HSE06 predicts that a gold dopant on a silver site in AgCu7 [No. 65] (sublattice concentration 1/4) has a density of states within about 0.4 eV of the Fermi level of 0.218 states/eV per atom.
GFN1-xTB (tight binding) predicts that a titanium dopant on a niobium site (site 2 of 2) in niobium diselenide (NbSe2) [No. 194] (25% Ti substitution) (remark: doubtful: it relaxed to a cell whose proportions differ from the given one's by over 8%) has a density of states within about 0.4 eV of the Fermi level of 1.068 states/eV per atom.
r2SCAN predicts that an indium dopant on a germanium site in LaAuGe [No. 187] (sublattice concentration 1/12) has a density of states within about 0.4 eV of the Fermi level of 0.561 states/eV per atom.
mBEEF gives a (10-10) thin film of ScAuSn (thickness: approx. 8 Å, indexing: ordered cell, substitution: Ag for outermost Au) a calculated band gap of 0.00 eV.
PET-OMAD-S (machine-learned potential) predicts that V4N [No. 221] has a volume of 11.7 Å³ per atom.
r2SCAN gives a boron dopant on a carbon site (site 1 of 3) in silver carbonate (Ag2CO3) [No. 174] (sublattice concentration 1/6) a lattice constant a of 9.069 Å, a lattice constant c of 3.255 Å, a mean distance from the doped site to its 3 nearest neighbours of 1.373 Å and a change in volume per atom of -0.456 %.
PBEsol gives Nb2Si [No. 140] a formation energy of -0.63 eV per atom.
PBEsol predicts that a tantalum dopant on an yttrium site in YIr2 [No. 194] (8.33% Ta substitution) has a density of states within about 0.4 eV of the Fermi level of 0.656 states/eV per atom.